Simulation summary

| compound | symmetry | theory | result |
|---|---|---|---|
| W3Se2S4 | P-6m2 | r²SCAN with spin–orbit coupling | spin-orbit-induced spin splitting in the valence band 420 meV; energy separation of the spin-split conduction bands 26 meV |
| NbPd6Ga | P4/mmm | r2SCAN meta-GGA | optical reflectivity R at 450 nm 64 %; optical reflectivity R at 550 nm 65 %; optical reflectivity R at 633 nm 59 %; optical reflectivity R at 650 nm 59 % |